DFT results

DFT-r2SCAN gives Al<sub>4</sub>RhRu [P4/mmm, tetragonal] a formation energy of -0.79 eV per atom. DFT-HSE06 predicts that Sn<sub>3</sub>RhCo<sub>3</sub>Ge<sub>3</sub>Te<sub>6</sub> [R-3, rhombohedral] has a calculated E<sub>g</sub>^dir of 0.98 eV. DFT-HSE06 gives Cd<sub>2</sub>HgSeS<sub>2</sub> [Cmc2<sub>1</sub>, orthorhombic] a calculated electronic band gap of 1.39 eV. DFT-r2SCAN gives Y2BiSe4 [Imma] a cell volume per atom of 29.1 Å³/atom. Boltzmann equation in r2SCAN predicts that CuAu-ordered Ga<sub>0.5</sub>Al<sub>0.5</sub>N [P-4m2, tetragonal] (temperature: 300) has an average κ<sub>L</sub> at 300 K (BTE, r2SCAN) of 145.18 W/(m·K), a lattice thermal conductivity along the least conductive direction at 300 K (r2SCAN) of 118.6 W/(m·K), a κ<sub>L</sub> anisotropy (max/min) at 300 K from the r²SCAN phonon BTE of 1.34, a r2SCAN Boltzmann-equation mean phonon linewidth relative to frequency at 300 K of 0.33 % and a relative coherence contribution to the lattice thermal conductivity at 300 K (BTE, r2SCAN) of 0.04 %. DFT-r2SCAN predicts that Ti<sub>4</sub>La<sub>2</sub>O<sub>11</sub> [P6<sub>3</sub>, hexagonal] has a mass density of 5.59 g cm⁻³ and a cohesive energy per atom of 6.87 eV per atom. DFT-HSE06 predicts that InAsS3 [Pnma] has a calculated electronic band gap of 1.67 eV. derived from AMSET without the carriers' screening of phonons (r2SCAN's bands fitted to HSE06's, with spin-orbit coupling), and from the phonons' Boltzmann equation (r2SCAN+rVV10) gives Zn2AuInTe4 [I-4] (temperature: 600, bands: hse06, carriers: holes, doping: 19) a ZT_max (p-type, T = 600 K, κ<sub>ph</sub> scaled from 300 K) of 1.18. DFT-r2SCAN predicts that Ti<sub>3</sub>GeC<sub>2</sub> MAX phase has a Fermi velocity (RMS average) of 5.20 10⁵ m/s and a middle plasma frequency divided by the lowest of 1.1. DFT-r2SCAN predicts that ordered Zr<sub>0.5</sub>Ti<sub>0.5</sub>Ir<sub>2</sub>Zn [P4/mmm, tetragonal] has a formation energy of -0.76 eV per atom. r2SCAN's bands fitted to HSE06's (with spin-orbit coupling) gives Ag2GaAlTe4 [I-42m] (temperature: 600, bands: hse06, carriers: electrons, doping: 19) an energy gap E<sub>g</sub> of the band structure used, at the HSE06+SOC level of 0.75 eV. DFT-r2SCAN gives a (11-20)-oriented surface of CuLiSb [P-6m2, hexagonal] an electron work function of 4.38 eV. r2SCAN+rVV10 predicts that Cd<sub>3</sub>SiAs<sub>6</sub> [Pnn2, orthorhombic] has a B<sub>0</sub> of 53 GPa. DFT-r2SCAN predicts that TaScN<sub>2</sub> [P6<sub>3</sub>/mmc, hexagonal] has a shear modulus G of 212 GPa and a tensile modulus of 512 GPa. DFT-r2SCAN predicts that the (221) surface of Ta2WB2 [P4/mbm] has a surface energy of 3.74 J/m2. DFT-HSE06 gives Pt<sub>3</sub>Sr<sub>3</sub>As<sub>2</sub> [R-3m, rhombohedral] a mass density of 9.07 g cm⁻³.